First-principles data

| compound | symmetry | theory | fractional character of one magnetic ion type at the poorer band-gap edge from DMFT [%] |
|---|---|---|---|
| MgMo2O4 | Fd-3m | PBEsol+DMFT at 600 K | 0.00 |